Simulation summary

MgLi2F4 (P4122) by r2SCAN+rVV10 -> net moment 0.0 μB/atom
Sr2TaMoO6 (P21/m) by r2SCAN meta-GGA -> volume 13 Å³/atom